DFT results

## GeSb4Se7(0001) (P-3m1, no. 164), Se-terminated, with Sb, Se and Sb beneath, from the bulk band edges
r2SCAN+rVV10 results
IP: 5.08 eV

## β-germanium(IV) selenide(001), terminated by 3 Se, with 2 Se beneath
r2SCAN+rVV10 results
work of cleavage: 13.6 meV/Å²
directionally averaged tensile surface stress: 0.0 N/m

## Ti8C2N3(110) (C2/m, no. 12), terminated by 2 Ti, with CN beneath
DFT-r2SCAN results
directionally averaged tensile surface stress: 1.0 N/m

## FeAl2 intermetallic (Fddd, no. 70), (111) slab, Al-terminated, with Al and Fe beneath
DFT-r2SCAN results
surface relaxation Δz of the outer Al atoms (relative to the slab center, outward positive): -0.07 Å

## beta-gallium sesquioxide, S–C defect pair (SO–CO)
PBE0 results
Eb (C_O^{0} + S_O^{0} ⇌ (C_O-S_O)^{0}, > 0 is attractive): 1.29 eV

## CdCl2-type nickelous iodide(10-11), I-terminated, with Ni beneath
r2SCAN+U+rVV10 results
surface relaxation Δz of the outer I atoms (relative to the slab center, outward positive): 0.18 Å

## In8As7P (F-43m), P on In's site, site 16e at 0.13 0.13 0.13, in the growth that favours it most
r2SCAN+rVV10 with HSE06 band edges results
remark: further charges may be stable
formation energy E_f of the defect with charge +2 for a Fermi level at the top of the valence band: 0.60 eV
formation energy E_f of the defect with charge +1 for a Fermi level at the top of the valence band: 1.03 eV

## magnesium cadmium sulfide Mg4CdS5 (I-4m2, no. 119), Cr on the Mg site (CrMg), site 4e at 0 0 0.4
r2SCAN with HSE06 band edges results
photoluminescence linewidth at 300 K for recombination of a conduction-band electron with the defect in charge state +1: 0.43 eV

## C6H4Ag2N8 (Pna21, no. 33), P on the N site (PN), site 4a at 0.15 0.28 0.47, in equilibrium with the phases into which the crystal would decompose
r2SCAN+rVV10 with HSE06 band edges results
formation energy E_f of the defect with charge +2 for a Fermi level at the top of the valence band: 0.45 eV
formation energy E_f of the defect with charge +1 for a Fermi level at the top of the valence band: 0.39 eV
formation energy E_f of the defect with charge 0 for a Fermi level at the top of the valence band: 1.16 eV

## 3R-AgNiO2 (R-3m), (01-12) surface, ending in O over AgNi
DFT-r2SCAN results
E_vac − EF: 5.28 eV

## 3C-SiC (F-43m), interstitial Pd
DD-RSH-CAM results
remark: further charges may be stable
(2+/+) charge transition level above the VBM: 0.25 eV
(2+/+) charge transition level below the CBM: 2.20 eV
(+/0) charge transition level above the VBM: 1.14 eV
(+/0) charge transition level below the CBM: 1.32 eV

## yttrium cobalt ruthenium oxide Y2CoRuO6 (P21/c, no. 14), (010) slab, terminated by a half-occupied layer of O, with a half-occupied layer of O and Y beneath, from the bulk band edges
DFT-HSE06 results
E_vac − E_CBM: 4.31 eV

## strontium thioindate (Fddd, no. 70), N on the S site (NS), site 32h at 0.01 0.0 0.16
r2SCAN+rVV10 with HSE06 band edges results
ZPL (e⁻ capture at q = 0): 2.03 eV
relaxation energy for electron capture in charge state 0: 0.72 eV
mean phonon energy ħω for electron capture at q = 0: 22 meV
lower bound on the Huang–Rhys factor S for electron capture in charge state 0: 32.5
classical ΔEb for nonradiative electron capture at charge 0: 0.60 eV
photoluminescence peak energy for radiative recombination of a conduction-band electron with the defect in charge state 0: 1.31 eV

## In3SCl7 (P3m1, no. 156)
r2SCAN+rVV10 results
calculated minimum direct energy gap: 3.33 eV

## 2H-stannic sulfide (P-3m1, no. 164), interstitial Sn (Sn_i)
r2SCAN+rVV10 with HSE06 band edges results
remark: further charges may be stable
(4+/3+) charge transition level above the VBM: 1.03 eV
(4+/3+) charge transition level below the CBM: 1.29 eV
(3+/2+) charge transition level above the VBM: 1.07 eV
(3+/2+) charge transition level below the CBM: 1.25 eV
(2+/0) charge transition level above the VBM: 1.95 eV
(2+/0) charge transition level below the CBM: 0.37 eV

## gallium tantalum fluoride GaTaF6 (Fm-3m, no. 225), (110) slab, terminated by 2 F, with GaTaF2 beneath
DFT-r2SCAN results
position of filled surface states above the valence band edge: 0.59 eV
directionally averaged tensile surface stress: 0.4 N/m